{"compound": "gaseous ZrF4", "system": "10 Pa in 100 Pa of N2", "method": "ωB97M-V//PBE0-D3(BJ)", "remark": "not checked against measurements", "log10 of the equilibrium fraction of formula units that are monomers (100 °C)": -1.2, "log10 of the equilibrium fraction of formula units that are monomers (200 °C)": 0.0, "log10 of the equilibrium fraction of formula units that are monomers (300 °C)": 0.0, "log10 of the equilibrium fraction of formula units that are monomers (400 °C)": 0.0}
{"compound": "the gas-phase dissociative ionization e⁻ + MoHF3 → MoHF2⁺ + F + 2 e⁻", "method": "ωB97M-V//ωB97X-D3(BJ)", "remark": "not checked against measurements", "thermochemical threshold energy at 0 K [eV]": 14.21}
{"compound": "α-cristobalite SiO2(101) with 2.4 OSiMe3 and 2.4 OH per nm²", "system": "C atom (bonded to 3 H and In; one of 3 alike) of intact adsorbed InMe3, coverage 0.61 per nm²", "method": "PBEsol ΔSCF on r2SCAN+rVV10 geometries", "remark": "its lab check passed, but had no case like this; one of several forms of this termination", "core-level C 1s binding energy (from the vacuum level of the adsorbate-free surface, calibrated to one measured line) [eV]": 287.98}
{"compound": "Si(100) 2×1 with both atoms of every dimer bearing one H", "system": "etch step (*Si)2(*SiH)GeF + HF(g) + H2O(g) → (*Si)2GeF2 + *SiH2 + H2O(g) (HF breaking the Ge-Si dimer bond, with H2O as the proton's relay; Ge in place of the reacting Si atom), 1.18 nm² cell", "method": "ωB97M-V//r2SCAN+rVV10", "remark": "r2SCAN+rVV10 missed its lab check on barriers", "activation barrier (from the adsorbed state) [eV]": 1.71, "transition-state energy (relative to the separated reactants) [eV]": 0.81, "reverse barrier (from the adsorbed products) [eV]": 1.89}
{"compound": "gaseous MgO", "system": "name: magnesium monoxide", "method": "ωB97M-V//ωB97X-D3(BJ)", "remark": "spin-contaminated; not a one-electron transition, so may not be a spectrum's first strong band", "change in the anion's energy on relaxing from the neutral's geometry [eV]": -0.05}
{"compound": "cubic nickel monoaluminide", "space_group": "Pm-3m", "system": "Si_Al at the (110) APB, with a shift of 1/2[1-11], after sliding sideways from the ideal structure", "method": "RPBE on r2SCAN geometries", "remark": "not checked against measurements", "segregation energy (on the site nearest the fault plane, negative if bound) [eV]": -0.189}
{"compound": "polar orthorhombic (Pca21) ZrO2 with Y on 12.5% of the cation sites and compensating vacancies on 3.12% of the O sites, with the dopants filling adjacent cation planes in turn, normal to the polar phase's c axis", "system": "stress-free, Zr28Y4O62 cell, uniform polarization reversal through the tetragonal structure", "method": "r2SCAN+rVV10", "remark": "not checked against measurements; the polar phase is strongly distorted; the reversed state isn't stable", "barrier to reach the tetragonal phase [meV per formula unit]": 1.9}
{"compound": "intermediate in the aqueous oxidation of the Si-Si bond of SiHF-Si on an edge of a ten-atom cage cut from silicon and capped with H, as on a (100) face (a cluster model of silicon) by peracetic acid", "system": "3 further explicit waters, etchant at 1 mol/L, multistep oxidation; at this point: adduct", "method": "ωB97M-V/SMD//B3LYP-D4", "Si-Si Wiberg bond order (bond to the leaving group)": 0.91, "intrinsic atomic orbital charge on the central Si [e]": 0.80, "intrinsic atomic orbital charge on the leaving Si [e]": -0.01, "Si-O Wiberg bond order (new bond)": 0.36}